First-principles data

## pristine Mo(110), Mo(CO)6 adsorbed on a full inhibitor layer of hexafluoroacetylacetone (enol) (bound by Hhfac → C5HO2F6* + ½ H2; 2.6 per nm²), less one molecule per cell,, supercell area of 1.54 nm²
transition-state theory on r2SCAN+rVV10 results
remark: not checked against measurements; with estimated vibrations
log10 of the frequency factor for molecular desorption in s⁻¹ at 250 °C: 20.5
log10 of the molecular desorption rate constant in s⁻¹ at 150 °C: 7.0
log10 of the molecular desorption rate constant in s⁻¹ at 250 °C: 9.6
log10 of the molecular desorption rate constant in s⁻¹ at 350 °C: 11.3

## hydroxylated monoclinic ZrO2(-111), with 4.5 bridging OH per nm², carrying the product of Ru(acac)2(CO)2 → Ru(acac)(CO)2* + acac*, H2 adsorbed, supercell area of 1.33 nm²
transition-state theory on r2SCAN+rVV10 results
remark: not checked against measurements; the precursor's own reaction is doubtful
log10 of the frequency factor for molecular desorption in s⁻¹ at 250 °C: 12.7
log10 of the molecular desorption rate constant in s⁻¹ at 150 °C: 12.8
log10 of the molecular desorption rate constant in s⁻¹ at 250 °C: 12.8
log10 of the molecular desorption rate constant in s⁻¹ at 350 °C: 12.8
log10 of the molecular desorption rate constant in s⁻¹ at 450 °C: 12.7

## amorphous MoO3 with 4.1 OH per nm² (a model of molybdenum's native oxide), carrying the product of MoOCl4 → MoOCl3* + Cl*, H2 adsorbed, 1.46 nm² cell
transition-state theory on r2SCAN+rVV10 results
remark: not checked against measurements; one patch of a glass that a learned potential made; the precursor's own reaction is doubtful
log10 of the frequency factor for molecular desorption in s⁻¹ at 250 °C: 11.3
log10 of the molecular desorption rate constant in s⁻¹ at 150 °C: 12.1
log10 of the molecular desorption rate constant in s⁻¹ at 250 °C: 11.9
log10 of the molecular desorption rate constant in s⁻¹ at 350 °C: 11.8
log10 of the molecular desorption rate constant in s⁻¹ at 450 °C: 11.7